First-principles data

Cd(0001)/SrMoO4(112) (scheelite structure) interface
functional: r²SCAN+rVV10 with HSE06 band edges
n-type barrier height: 0.86 eV

PdCu3/InAs(100) interface
functional: r²SCAN
specific interface energy γi: 0.67 J m-2

P63/mmc Er(0001) on Fm-3m GeTe(100)
functional: r²SCAN+rVV10
remark: this method failed a lab check: work of separation
work of separation (WoS): 2.34 J m-2

Mo(110)/CaTiO3(001) (orthorhombic perovskite structure) interface
functional: r²SCAN+rVV10 with HSE06 band edges
n-type barrier height: 0.04 eV

La2Sn5/CdTe(110) interface
functional: r²SCAN with HSE06 band edges
remark: this method failed its lab check
n-type barrier height: -0.19 eV
p-type barrier height: 1.43 eV

R-3c Ga2O3(0001) on R-3c CaCO3(0001)
functional: r²SCAN+rVV10 with HSE06 band edges
VBO (Ga2O3 relative to CaCO3): -0.14 eV
CBO (Ga2O3 relative to CaCO3): -2.63 eV

I41/amd MoB(001) on Pnma Sr3SiO(010)
functional: r²SCAN+rVV10
remark: this method failed a lab check: work of separation
work of separation (WoS): 1.46 J m-2

SiGe (Ge content 65.625%)/Ge heterojunction, coherently strained to (001)-oriented Ge
functional: HSE06+SOC
CBO (Ge relative to Si0.34375Ge0.65625): 0.179 eV
VBO (Si0.34375Ge0.65625 relative to Ge): -0.201 eV
computed band gap of Si0.34375Ge0.65625: 0.737 eV
computed band gap of Ge: 0.716 eV

orthorhombic Sr2Ge(010)/rhombohedral KNdTe2(0001) interface
functional: r²SCAN+rVV10
work of separation (WoS): 0.42 J m-2
shortest interatomic distance across the interface: 3.26 Å
interface dipole potential step ΔV: 2.23 eV

Au(100) contact to 1L MoSe2
functional: r²SCAN+rVV10
unrelaxed work of adhesion: 0.788 J m-2
interlayer distance: 2.726 Å
WF of the contact: 5.205 eV
vacuum level shift on adding the 2D layer: -0.644 eV

tetragonal ZnGeP2(100)/tetragonal ZnSiAs2(100) stack, fit 3
functional: r²SCAN+rVV10 with HSE06 band edges
remark: not checked against measurements
VBO (ZnGeP2 relative to ZnSiAs2): -0.27 eV
CBO (ZnGeP2 relative to ZnSiAs2): -0.09 eV

cubic Ir(110)/orthorhombic InSbS3(001) interface
functional: r²SCAN+rVV10
remark: this method failed a lab check: work of separation
work of separation (WoS): 2.10 J m-2